First-principles data

According to r²SCAN+SOC, Ca$_2$BiSb (No. 160) has a near-Fermi-level density of states (DOS, window half-width ≈ 0.2 eV) of 0.147 states/eV per atom. According to TASK, a neutral Ca interstitial in Ca2Pt3InAl4 (P-4m2) (30-atom cell) has a near-Fermi-level density of states (DOS, window half-width ≈ 0.4 eV) of 0.393 states/eV per atom.